β-phase Si₃N₄ (0001) surface functionalized with fluorine at 6.0 atoms/nm² and NH at 6.0 groups/nm², etch step (*N)2SiF2 + H2O(g) → (*N)SiF2(OH) + *NH (H2O breaking the Si-N back bond; once the site has reacted with 1 HF; the site also has a dative bond to *NH2), in-plane cell area of 1.50 nm² | r2SCAN+rVV10 (remark: other bonds change too) | length of the new Si-O bond in the product: 1.60 Å | length of the new N-H bond in the product: 1.02 Å
single Nb_ad on clean NiSi(010) (standard Pnma setting, b shorter than a and c) | rev-vdW-DF2 (remark: the same calculation in r2SCAN+rVV10 missed its lab check on metal adatoms; the adatom is only metastable, as it can enter the surface; the thin slab distorts; the surface is metastable, as it has a lower form) | adsorption energy from the free atom (negative if bound): -6.998 eV
clean Si(100)-p(2×2) surface with asymmetric dimers, O atom (in ClMoO2; bonded to Mo, and to Si of the surface; one of 2 alike) of reacted MoO2Cl2 (split into ClMoO2 (on Si) and Cl (on Si)), adsorbate coverage of 0.85 per nm² | HSE06 ΔSCF on r2SCAN+rVV10 geometries (remark: not checked against measurements; other products may be lower) | core-level O 1s binding-energy shift (relative to O bonded to Mo in gaseous MoO2Cl2): -2.83 eV
amorphous oxide of Ga and Zn in the atomic ratio 1:1, Ga atom (bonded to 4 O; 3.87 Å from the defect) at interstitial H (charge -1; as H on metal; nearest metals Zn at 1.7 Å, Zn at 1.7 Å, Ga at 3.1 Å, Ga at 3.2 Å and Ga at 3.4 Å) | r2SCAN meta-GGA (remark: such values missed their lab check; a learned potential made the glass; usually not the lowest form at this charge) | quadrupole coupling C_Q of ⁷¹Ga: -11.5 MHz | field-gradient asymmetry η: 0.36
low-cristobalite SiO₂(101) (single-silanol coverage: 4.9 nm⁻²), band of the Si-O stretch of OH bonded to Si (mixed with the motion of the slab's own bonds; bend of OH bonded to Si; the lower in wavenumber of 2 such; one mode per cell) at the reacting site after the step O-HfI3* + H → O-HfI2* + HI (earlier: HfI4 binds at O-H and loses I as HI), simulation cell of 1.6 nm² | rev-vdW-DF2 (remark: not checked against measurements; the product may have lower forms; less sure, as it couples to atoms that were held) | infrared intensity (per cell, field normal to the surface): 24 km/mol
a single Na adatom on Ru(0001), with a full layer of H in fcc hollows | RPBE (remark: the same calculation in r2SCAN+rVV10 missed its lab check on barriers) | hopping diffusion barrier in the easiest direction: 0.099 eV
ferroelectric lithium tantalate, Asᵢ center, μi = μi(pure element) for every species | HSE06 hybrid DFT (remark: a lower state may be missing; an unsure finite-size correction; the guest may have taken a host atom's site; not checked against measurements) | formation energy with Fermi level in mid gap: 0.76 eV
Al_Hf near the a-HfO₂/a-Al₂O₃ interface, at a depth of 1.1 Å in amorphous HfO₂ from interface 2, 6-fold coordinated by O | r2SCAN meta-GGA (remark: one site in one model; a metastable level in HSE06; the glass itself may hold the carrier; the same calculation in HSE06 missed its lab check) | transition level above valence band of amorphous HfO2 (0/-1): 0.41 eV
amorphous indium gallium zinc oxide with an atomic ratio of In:Ga:Zn = 1:1:4, Zn atom (bonded to 5 O; 2.43 Å from the defect) at interstitial H (charge +1; as a hydroxyl; nearest metals Zn at 2.4 Å, Zn at 2.4 Å, Zn at 2.4 Å, Zn at 2.6 Å and In at 2.7 Å) | r2SCAN meta-GGA (remark: not checked against measurements; a learned potential made the glass; includes a lasting rearrangement of the glass; without the cell's charged background, about 0.2 eV higher per unit of positive charge; with the core hole its sign may differ) | initial-state Zn 1s binding-energy shift (relative to its element's mean in the defect-free film): -0.47 eV | initial-state Zn 1s binding-energy shift (relative to the same atom without the defect): 0.10 eV
TiAl in P4/mmm, interstitial Ar, most stable site, Ar next to 1 Al and 4 Ti, host Al displaced off the lattice sites | r2SCAN meta-GGA (remark: run without spin, though r2SCAN would give the crystal moments) | Bader charge of Ar: -0.65 e | Bader volume of Ar: 15.4 Å³
3C-silicon carbide, Crᵢ center, charge state +1, 5 unpaired electrons, free-carrier scattering neglected, defect concentration 1 × 10²⁰ cm⁻³ | r2SCAN + T-matrix and Boltzmann transport (remark: this method missed its lab check on dopants that give free carriers; the defect's scattering is probably a little low; leaves out scattering by the defect's spin or reorientation) | mean phonon-defect scattering rate (2 THz): 0.39 ns⁻¹ | mean phonon-defect scattering rate (3 THz): 2.6 ns⁻¹ | mean phonon-defect scattering rate (4 THz): 12 ns⁻¹ | mean phonon-defect scattering rate (6 THz): 210 ns⁻¹ | mean phonon-defect scattering rate (8 THz): 160 ns⁻¹ | mean phonon-defect scattering rate (12 THz): 120 ns⁻¹
an O vacancy with added H near the interface of amorphous Al2O3 on amorphous SiO2, 0.5 Å into the amorphous Al2O3 from interface 2 | HSE06 hybrid DFT (remark: one site in one model; the passivant doesn't stay bonded at the defect) | net spin moment (charge state +2): 1 μB | length of the H atom's shortest bond, to O (charge state +2): 0.966 Å | intrinsic atomic orbital (IAO) charge of the H atom (charge state +2): 0.42 e | largest Hirshfeld spin of one atom, on Al (charge state +2): 0.56 μB
V_Si near the interface of ZrO₂/SiO₂ on Si(001), interface 1, upper Si (001) face/SiO₂, 7.2 Å on the Si side, 4 Si coordination at the site, EF = EV of Si, vs. Si | HISS (remark: one site in one model; not converged with the cell's size; not checked against measurements) | formation energy (charge -2): 6.82 eV
H-covered InN(000-1), reaction CH3(g) + H* → CH4(g) (abstraction by a radical) at a surface N atom, H on three top atoms in four, 1.30 nm² cell | transition-state theory on rev-vdW-DF2//r2SCAN+rVV10 (remark: r2SCAN+rVV10 missed its lab check on barriers) | log10 of the rate of crossing the barrier in s⁻¹ (from the gas at 1 Torr, per free site, 400 °C): 3.3 | log10 of the rate of crossing the barrier in s⁻¹ (from the gas at 1 Torr, per free site, 550 °C): 3.5 | log10 of the rate of crossing the barrier in s⁻¹ (from the gas at 1 Torr, per free site, 700 °C): 3.6
substitutional Sc at the Ta site 0.8 Å below the Si-terminated TaSi₂(10-12) surface | BEEF-vdW on rescaled rev-vdW-DF2 geometries (remark: the same calculation in rev-vdW-DF2 missed its lab check on pure metals) | substitution energy (Sc taken from solid Sc, Ta returned to solid Ta): -0.30 eV | segregation energy (from the like site 4.2 Å deep, negative if this site is favored): -0.78 eV
uncoated NiAl(110) substrate, ordered monolayer of the carboxylic acid C13H23F3O2 (R-COOH → RCOO* + ½ H2, R = 12,12,12-trifluorododecyl), 4.33 × 10¹⁴ molecules/cm², 1 per cell | optB88-vdW on rev-vdW-DF2 geometries (remark: this kind of calculation missed its lab check; such changes were mostly too negative; noisy by about 0.05 eV) | change in work function on coating: -0.39 eV
perovskite SrZrO₃ with 2 substitutional N_O and 1 V_O in 8 formula units, stress-free P1 cell, most stable ordering found, pseudocubic frame with a ≤ b ≤ c | DFT-LDA (remark: not checked against measurements; the cell is polar, so this may be a frozen ferroelectric's response; includes local shifts around the defects) | ionic polarization from formal charges: 4.5 μC/cm²
an extra Be atom in organosilicate glass (SiCOH) with CH2 as a quarter of its bridges, charge +2, Fermi level at mid-gap, mean over cells' lowest sites | HSE06 on r2SCAN geometries (remark: not checked against measurements; the glass is a bond-switching model) | solution energy (against a free Be atom): -1.91 eV
H-covered GaN(0001), reaction B(C2H5)3(g) + H* → B(C2H5)2* + C2H6(g) (exchange with a surface group; the molecule's C atom bonds to the surface group's H atom, and the rest of the molecule stays on the surface) at a surface Ga atom, H on three top atoms in four, 1.05 nm² cell | HSE06-D3(BJ)//r2SCAN+rVV10 (remark: not checked against measurements) | adsorption energy before reaction (negative if bound): -0.80 eV | reaction energy (from the separated reactants to the separated products): 0.16 eV | reaction energy (from the separated reactants to the adsorbed products, before desorption): -0.39 eV | desorption energy of the gaseous product: 0.55 eV
zero-bias MIM junction of FE ZrO₂(001) (Pca2_1) with Mo(110) on both sides, 8 cation planes thick, bcc Mo strained to fit the film, abrupt single-domain model, polarization counted from cubic fluorite, with 1/2 N added for each outermost cation at its top interface, polarized toward the top interface | r2SCAN+rVV10 (remark: not checked against measurements) | out-of-plane polarization in the film's middle as a share of the bulk's: 88 %
In₃AlAs₄ in P-43m, no. 215, Pb_Al center, alloy with ordered site occupancies | HSE06 hybrid DFT (remark: a further charge may be stable; this method missed its lab check) | highest stable charge: 1 e | lowest stable charge: 0.00 e
Cu on the Mo site at the coincidence interface between the (110) face of tetragonal MoSi₂ and two graphene layers, solute coverage of one atom per 0.71 nm², surface unit cells matched 4:13, relative rotation 13.9°, 2.1% and 1.8% strain on graphene | rev-vdW-DF2 (remark: the same calculation in r2SCAN missed its lab check; an idealized interface, with no sites tried inside the graphene) | Rice-Wang change in the work of separation per solute atom (negative if embrittling) (solute on the MoSi2 fracture surface): -0.16 eV
gaseous hydridodimethylaluminium (AlHMe2), Al atom (bonded to H and 2 C), isolated molecule | all-electron r2SCAN ΔSCF on r2SCAN+rVV10 geometries (remark: its lab check passed, but lacked some of these elements) | core-level Al 2p3/2 binding-energy shift (relative to Al bonded to 3 Cl in gaseous AlCl3): -2.73 eV
α-quartz germanium oxide, Hf_Ge center, charge +1, spin 1/2, about C1 symmetry, nucleus: O with 1 Ge at 1.74 Å and 1 Hf at 1.90 Å, 3.05 Å from the atom with the most spin | PBEsol on HSE06 geometries | isotropic ¹⁷O hyperfine coupling a: -3.57 MHz | axial ¹⁷O hyperfine coupling b (A∥ = a + 2b): -11.7 MHz | quadrupole coupling eQVzz/h of ¹⁷O: -4.23 MHz | net spin on the atom (in its Voronoi cell): 0.077 electrons